{"compound": "trigonal CdHgSTe", "space_group": "P3m1", "method": "r2SCAN+SOC", "atomic volume [A^3/atom]": 30}
{"compound": "tetragonal ZnCo4", "space_group": "I4/m", "system": "4 GPa", "method": "PET-OMat-S (machine-learned potential)", "lowest optical phonon frequency at Γ (imaginary shown as negative) [cm⁻¹]": 175.7}
{"compound": "BeZnGe2Bi4", "space_group": "I-4", "method": "SevenNet-l3i5 (machine-learned potential)", "remark": "without LO-TO splitting", "highest optical phonon frequency at Γ [cm⁻¹]": 335}
{"compound": "rhombohedral PbAg2SrCl6", "space_group": "R-3", "system": "+0.75% [1-100] uniaxial strain", "method": "PBEsol", "lowest optical phonon frequency at Γ (imaginary shown as negative) [cm⁻¹]": 35.71}
{"compound": "HfZrO4", "space_group": "Pc", "system": "+1% biaxial strain in the (001) plane, other dimensions held", "method": "r2SCAN", "remark": "without LO-TO splitting", "highest optical phonon frequency at Γ [cm⁻¹]": 718}
{"compound": "monoclinic Ti2Ge2O7", "space_group": "C2/m", "system": "in the unit cell of Ti2Si2O7", "method": "TM", "net magnetization [μB per atom]": 0.2}
{"compound": "tetragonal Li4Cs2Br5Cl", "space_group": "I-42m", "method": "HSE06", "a [Å]": 6.009, "lattice constant c [Å]": 19.59, "density [g cm⁻³]": 3.420, "avg. NN distance rNN [Å]": 2.688, "minimum distance from Cs to its nearest neighbors [Å]": 3.668, "longest Cs–neighbour distance in the first coordination sphere [Å]": 3.722}
{"compound": "triclinic ZrHfCa2Ge2O10", "space_group": "P-1", "method": "HSE06+BSE", "refractive index at λ = 589 nm from the Bethe–Salpeter equation": 1.993}
{"compound": "monoclinic AuNaC2", "space_group": "C2/m", "method": "r2SCAN", "maximum phonon frequency at Γ (simulation cell) [cm⁻¹]": 2036}
{"compound": "cubic Zr6ZnMgO2", "space_group": "Fm-3m", "method": "HSE06", "E_form [eV/atom]": -1.1}
{"compound": "WAlO4", "space_group": "C2/m", "system": "+4.5% shear strain between [100] and [010]", "method": "HSE06", "avg. NN distance rNN [Å]": 1.887, "minimum distance from Al to its nearest neighbors [Å]": 1.875, "longest Al–neighbour distance in the first coordination sphere [Å]": 1.944}
{"compound": "hexagonal GaTi4GeN2", "space_group": "P-6m2", "method": "LDA", "E_form [eV/atom]": -1.5}
{"compound": "SrIn4Bi2", "space_group": "C2/m", "method": "AM05", "electronic density of states near the Fermi level (within about 0.2 eV) [states/eV per atom]": 0.511}
{"compound": "cubic Cu2YMg", "space_group": "Fm-3m", "method": "SevenNet-l3i5 (machine-learned potential)", "remark": "without LO-TO splitting", "highest optical phonon frequency at Γ [cm⁻¹]": 215}
{"compound": "orthorhombic LuLa3S4F4", "space_group": "Imm2", "method": "PBEsol", "atomic volume [A^3/atom]": 18}
{"compound": "tetragonal WCu3As2", "space_group": "P-4m2", "system": "in the unit cell of CrCu3As2", "method": "PBEsol", "electronic density of states near the Fermi level (within about 0.2 eV) [states/eV per atom]": 0.287}
{"compound": "Hf2TaS3Te3", "space_group": "P3m1", "method": "rVV10", "incompressibility [GPa]": 35}
{"compound": "SrZrO3", "space_group": "Pnma", "system": "+4.5% shear strain between [010] and [100]", "lab value": "unstrained SrZrO3 (Pnma): static permittivity 30 (ceramic, at 7 GHz)", "method": "r2SCAN", "static dielectric constant": 37}
{"compound": "tetragonal Zn4SrSi3", "space_group": "P4/mmm", "method": "optB88-vdW", "electronic density of states near the Fermi level (within about 0.2 eV) [states/eV per atom]": 0.233}
{"compound": "Ta4ZnAlN2", "space_group": "P-6m2", "method": "PET-OMat-S (machine-learned potential)", "atomic volume [A^3/atom]": 14}
{"compound": "HfPt4", "space_group": "I4/m", "method": "PBEsol", "C33 [GPa]": 328.5, "C44 [GPa]": 104.0, "VRH Poisson's ratio": 0.354, "longitudinal sound velocity vl (polycrystalline) [km s⁻¹]": 4.232, "shear sound speed (polycrystalline) [km s⁻¹]": 2.013, "elastic Debye temperature θD [K]": 268.5}
{"compound": "hexagonal Al3N2As", "space_group": "P6_3mc", "method": "PBEsol", "incompressibility [GPa]": 121}
{"compound": "trigonal PbCsSb", "space_group": "P3m1", "method": "HSE06", "a [Å]": 4.666, "lattice constant c [Å]": 6.917, "density [g cm⁻³]": 5.881, "avg. NN distance rNN [Å]": 3.265, "average distance from Pb to its 3 nearest neighbors [Å]": 3.025}
{"compound": "alpha-VIr", "space_group": "Cmmm", "system": "-1% uniaxial strain along [100]", "method": "WC", "theoretical band gap Eg [eV]": 0.0}
{"compound": "GeSi3", "space_group": "P-4m2", "system": "+1.5% shear strain between [100] and [001]", "method": "r2SCAN", "avg. NN distance rNN [Å]": 2.363, "minimum distance from Ge to its nearest neighbors [Å]": 2.386, "longest Ge–neighbour distance in the first coordination sphere [Å]": 2.402}
{"compound": "tetragonal Na4K2Rb2Se3S", "space_group": "I4mm", "method": "r2SCAN", "remark": "doubtful", "hole conductivity effective mass (directional harmonic mean) [m_0]": 1.398}
{"compound": "orthorhombic Ag3PSe4", "space_group": "Pmn2_1", "method": "LDA", "remark": "doubtful: it includes the strain energy of another functional's geometry", "E_form [eV/atom]": 0.0}
{"compound": "monoclinic In2ZnGeN4", "space_group": "Pm", "method": "PBEsol", "E_form [eV/atom]": 0.0}
{"compound": "triclinic CdMgSi2Sb3As", "space_group": "P1", "method": "Hartree-Fock", "incompressibility [GPa]": 56}
{"compound": "rhombohedral AlZnAsS", "space_group": "R3m", "method": "PBEsol", "E_form [eV/atom]": -0.6}
{"compound": "orthorhombic Zn2SeTe", "space_group": "Pmmn", "method": "PBEsol", "remark": "without LO-TO splitting", "highest optical phonon frequency at Γ [cm⁻¹]": 157}
{"compound": "MgAg6Al", "space_group": "P4/mmm", "method": "rMS-RPBEl", "atomic volume [A^3/atom]": 17}